rhombohedral Pb₂ZrTiO₆ (PZT 50/50) in R3m, #160, Ni_{Pb}, at the 3a Wyckoff position with 9 O nearest neighbours, average distance 2.77 Å by HSE06 (remark: this charge state isn't settled) -> nearest-neighbour Ni–O distance, charge state +1 1.79 Å, Ni dopant offset from the lattice site at q = +1 1.49 Å, nearest-neighbour Ni–O distance, charge state 0 1.88 Å, Ni dopant offset from the lattice site at q = 0 1.56 Å, nearest-neighbour Ni–O distance, charge state -1 2.05 Å, Ni dopant offset from the lattice site at q = -1 1.54 Å
cubic yttrium oxide, Ni_{Y}, at the 8a Wyckoff position with 6 O nearest neighbours, average distance 2.28 Å by r²SCAN (remark: this charge state isn't settled) -> nearest-neighbour Ni–O distance, charge state -3 1.86 Å, Ni dopant offset from the lattice site at q = -3 1.40 Å
anatase titanium dioxide in I4₁/amd, #141, Ni_{Ti} by HSE06 (remark: this charge state isn't settled) -> nearest-neighbour Ni–O distance, charge state -2 2.01 Å, Ni dopant offset from the lattice site at q = -2 0.00 Å, nearest-neighbour Ni–O distance, charge state -4 2.01 Å, Ni dopant offset from the lattice site at q = -4 0.01 Å
wurtzite beryllium oxide, Ni_{Be} by HSE06 -> nearest-neighbour Ni–O distance, charge state +1 1.80 Å, Ni dopant offset from the lattice site at q = +1 0.05 Å, nearest-neighbour Ni–O distance, charge state 0 1.87 Å, Ni dopant offset from the lattice site at q = 0 0.11 Å, nearest-neighbour Ni–O distance, charge state -1 1.92 Å, Ni dopant offset from the lattice site at q = -1 0.02 Å
hexagonal La2O3 in P-3m1, interstitial Ni by DD-RSH-CAM -> nearest-neighbour Ni–O distance, charge state +4 2.05 Å, nearest-neighbour Ni–O distance, charge state +2 2.20 Å, nearest-neighbour Ni–O distance, charge state +1 1.96 Å, nearest-neighbour Ni–O distance, charge state 0 1.75 Å, nearest-neighbour Ni–O distance, charge state -1 1.82 Å, nearest-neighbour Ni–O distance, charge state -2 2.20 Å
tetragonal ZrO₂ (zirconia) in P4₂/nmc, #137, Niᵢ by r²SCAN (remark: this charge state isn't settled) -> nearest-neighbour Ni–O distance, charge state +4 1.85 Å